Calculated properties

- NbZr₃N₄ [P4/mmm]: optB88-vdW calculated band gap 0.0 eV
- Ge3C [P-4m2]: LDA average DOS within approximately ±0.2 eV of the Fermi level 0.103 states/eV per atom
- Bi₄Nb₃Ta [Pmm2], pressure: 6 GPa: WC V/N 22 Å³/atom
- SnAgPtSb [Pmn2₁]: PBE mass density 10.40 g/cm^3, mean NN distance 2.775 angstrom, a-axis length 3.537 angstrom, lattice parameter b 8.730 angstrom, c lattice constant 5.618 angstrom, mean distance between the platinum site and the 10 closest atoms 2.989 angstrom
- AlPtCoTi [Pmmm], -2.4% (001) biaxial strain: PBEsol net spin moment 0.2 μB per atom
- GaInN₂ [P3m1], [0001] axis strained uniaxially by +1%: PBE V/N 14 Å³/atom
- ZnCdMgS₃ [P3m1]: PBEsol V/N 18 Å³/atom
- NbMoC2 [Pmm2], +1% biaxial strain in the (001) plane: r²SCAN V/N 11 Å³/atom
- CdAu₂Pt₄Li [Pmmm], +2.4% biaxial strain parallel to (001), zero out-of-plane strain: PBE average DOS within approximately ±0.2 eV of the Fermi level 0.510 states/eV per atom, elastic strain energy 18.78 meV per atom, mean biaxial stress (tension positive) 7.089 GPa
- CrRb₂F₆ [Fm3̄m]: revTPSS net spin moment 0.2 μB per atom
- W₂VTa [P2/m]: optB86b-vdW average DOS within approximately ±0.2 eV of the Fermi level 0.822 states/eV per atom
- PdTi₃Si₄ [Pm]: PBEsol mean distance between the palladium site and the 7 closest atoms 2.591 angstrom
- InAu2Sb3 [P3m1]: LDA (remark: doubtful: it includes the strain energy of another functional's geometry) enthalpy of formation 0.2 eV per atom
- Nb₂O₅ (niobium(V) oxide) [Pmmn]: HSE06@PBE calculated band gap 4.1 eV; vs experimental value: Nb2O5 (phase not stated): band gap = 3.4 eV (approximate)
- SnSi₃C₂Ge₂ [Cmm2]: PBEsol (remark: doubtful: it includes the strain energy of another functional's geometry) enthalpy of formation 0.3 eV per atom
- FeBr₂ (iron(II) bromide), two-dimensional structure, biaxial in-plane strain ε = +4%: HSE06 maximum atom-resolved spin moment 3.634 Bohr magnetons